First-principles data

With a collision-limit estimate on r²SCAN-D4//PBE0-D3(BJ), we obtain for the gas-phase reaction GeCl2(NCMe) → GeCl2 + MeCN (NCMe: acetonitrile) (remark: not checked against measurements) a log10 of the upper limit to the high-pressure-limit rate constant (s⁻¹) at 200 °C of 11.2, a log10 of the upper limit to the high-pressure-limit rate constant (s⁻¹) at 300 °C of 12.1 and a log10 of the upper limit to the high-pressure-limit rate constant (s⁻¹) at 400 °C of 12.8. With a collision-limit estimate on CCSD(T)//PBE0-D3(BJ), we obtain for the gas-phase reaction GeH3(OEt) → GeH2(OEt) + H (remark: not checked against measurements) a log10 of the upper limit to the high-pressure-limit rate constant (s⁻¹) at 200 °C of -21.9, a log10 of the upper limit to the high-pressure-limit rate constant (s⁻¹) at 300 °C of -15.1 and a log10 of the upper limit to the high-pressure-limit rate constant (s⁻¹) at 400 °C of -10.3. Calculations on the gas-phase reaction Si(nPr)(NMe2)3 → Si(NMe2)3 + nPr with a collision-limit estimate on r²SCAN-D4//PBE0-D3(BJ) (remark: not checked against measurements) yield a log10 of the upper limit to the high-pressure-limit rate constant (s⁻¹) at 200 °C of -15.5, a log10 of the upper limit to the high-pressure-limit rate constant (s⁻¹) at 300 °C of -9.1 and a log10 of the upper limit to the high-pressure-limit rate constant (s⁻¹) at 400 °C of -4.6. With a collision-limit estimate on PBE0-D3(BJ), we obtain for the gas-phase reaction SeH(nPr) → SeH + nPr (remark: not checked against measurements) a log10 of the upper limit to the high-pressure-limit rate constant (s⁻¹) at 200 °C of -10.5, a log10 of the upper limit to the high-pressure-limit rate constant (s⁻¹) at 300 °C of -5.5 and a log10 of the upper limit to the high-pressure-limit rate constant (s⁻¹) at 400 °C of -2.0. Calculations on the gas-phase reaction Pd(PF3)2 → Pd(PF3) + PF3 with a collision-limit estimate on PBE0-D3(BJ) (remark: not checked against measurements) yield a log10 of the upper limit to the high-pressure-limit rate constant (s⁻¹) at 200 °C of 3.3, a log10 of the upper limit to the high-pressure-limit rate constant (s⁻¹) at 300 °C of 5.8 and a log10 of the upper limit to the high-pressure-limit rate constant (s⁻¹) at 400 °C of 7.5. Calculations on the gas-phase reaction SnMe3(iPr-amd) → SnMe3 + iPr-amd (iPr-amd: N,N'-diisopropylacetamidinato) with a collision-limit estimate on CCSD(T)//PBE0-D3(BJ) (remark: not checked against measurements) yield a log10 of the upper limit to the high-pressure-limit rate constant (s⁻¹) at 200 °C of -13.8, a log10 of the upper limit to the high-pressure-limit rate constant (s⁻¹) at 300 °C of -7.8 and a log10 of the upper limit to the high-pressure-limit rate constant (s⁻¹) at 400 °C of -3.6. Calculations on the gas-phase reaction BH2(NMe2) → BH2 + NMe2 with a collision-limit estimate on ωB97M(2)//PBE0-D3(BJ) (remark: not checked against measurements) yield a log10 of the upper limit to the high-pressure-limit rate constant (s⁻¹) at 200 °C of -42.3, a log10 of the upper limit to the high-pressure-limit rate constant (s⁻¹) at 300 °C of -31.5 and a log10 of the upper limit to the high-pressure-limit rate constant (s⁻¹) at 400 °C of -24.0. Calculations on the gas-phase reaction BCl2(dmae) → BCl2 + dmae (dmae: 2-dimethylaminoethoxo) with a collision-limit estimate on ωB97M(2)//PBE0-D3(BJ) (remark: not checked against measurements) yield a log10 of the upper limit to the high-pressure-limit rate constant (s⁻¹) at 200 °C of -48.4, a log10 of the upper limit to the high-pressure-limit rate constant (s⁻¹) at 300 °C of -36.3 and a log10 of the upper limit to the high-pressure-limit rate constant (s⁻¹) at 400 °C of -27.8. Calculations on the gas-phase reaction Co(hfac)3 → Co(hfac)2 + hfac (hfac: hexafluoroacetylacetonato) with a collision-limit estimate on ωB97M(2)//PBE0-D3(BJ) (remark: not checked against measurements; the functionals disagree widely) yield a log10 of the upper limit to the high-pressure-limit rate constant (s⁻¹) at 200 °C of -6.3, a log10 of the upper limit to the high-pressure-limit rate constant (s⁻¹) at 300 °C of -1.0 and a log10 of the upper limit to the high-pressure-limit rate constant (s⁻¹) at 400 °C of 2.7. With a collision-limit estimate on CCSD(T)//PBE0-D3(BJ), we obtain for the gas-phase reaction Mo(CO)5(py) → Mo(CO)5 + pyridine (py: pyridine) (remark: not checked against measurements) a log10 of the upper limit to the high-pressure-limit rate constant (s⁻¹) at 200 °C of 2.8, a log10 of the upper limit to the high-pressure-limit rate constant (s⁻¹) at 300 °C of 5.6 and a log10 of the upper limit to the high-pressure-limit rate constant (s⁻¹) at 400 °C of 7.6. Calculations on the gas-phase reaction Ba(guan)2 → Ba(guan) + guan (guan: N,N'-diisopropyl-2-dimethylamidoguanidinato) with a collision-limit estimate on PBE0-D3(BJ) (remark: not checked against measurements) yield a log10 of the upper limit to the high-pressure-limit rate constant (s⁻¹) at 200 °C of -19.7, a log10 of the upper limit to the high-pressure-limit rate constant (s⁻¹) at 300 °C of -12.6 and a log10 of the upper limit to the high-pressure-limit rate constant (s⁻¹) at 400 °C of -7.6. With a collision-limit estimate on r²SCAN-D4//PBE0-D3(BJ), we obtain for the gas-phase reaction W(NtBu)2(NMe2)2 → W(NtBu)2(NMe2) + NMe2 (remark: not checked against measurements) a log10 of the upper limit to the high-pressure-limit rate constant (s⁻¹) at 200 °C of -16.7, a log10 of the upper limit to the high-pressure-limit rate constant (s⁻¹) at 300 °C of -10.2 and a log10 of the upper limit to the high-pressure-limit rate constant (s⁻¹) at 400 °C of -5.7. Calculations on the gas-phase reaction MgCp(OSiMe3) → MgCp + OSiMe3 with a collision-limit estimate on ωB97M(2)//PBE0-D3(BJ) (remark: not checked against measurements) yield a log10 of the upper limit to the high-pressure-limit rate constant (s⁻¹) at 200 °C of -33.3, a log10 of the upper limit to the high-pressure-limit rate constant (s⁻¹) at 300 °C of -24.1 and a log10 of the upper limit to the high-pressure-limit rate constant (s⁻¹) at 400 °C of -17.6. Calculations on the gas-phase reaction Si(GeH3)F3 → SiF3 + GeH3 with a collision-limit estimate on ωB97M-V//PBE0-D3(BJ) (remark: not checked against measurements) yield a log10 of the upper limit to the high-pressure-limit rate constant (s⁻¹) at 200 °C of -18.3, a log10 of the upper limit to the high-pressure-limit rate constant (s⁻¹) at 300 °C of -12.0 and a log10 of the upper limit to the high-pressure-limit rate constant (s⁻¹) at 400 °C of -7.5. With a collision-limit estimate on CCSD(T)//PBE0-D3(BJ), we obtain for the gas-phase reaction BCl2(OiPr) → BCl2 + OiPr (remark: not checked against measurements) a log10 of the upper limit to the high-pressure-limit rate constant (s⁻¹) at 200 °C of -44.3, a log10 of the upper limit to the high-pressure-limit rate constant (s⁻¹) at 300 °C of -33.1 and a log10 of the upper limit to the high-pressure-limit rate constant (s⁻¹) at 400 °C of -25.3. With a collision-limit estimate on ωB97M(2)//PBE0-D3(BJ), we obtain for the gas-phase reaction BMe3(NH3) → BMe3 + NH3 (remark: not checked against measurements) a log10 of the upper limit to the high-pressure-limit rate constant (s⁻¹) at 200 °C of 12.4.